Simulation summary

* Ga3Al2P4As (Cm), +3% uniaxial strain along [001], other dimensions held: PBEsol calculated band-gap energy 1.27 eV
* hexagonal K4GeCS6 (P-62m): r2SCAN calculated band-gap energy 1.87 eV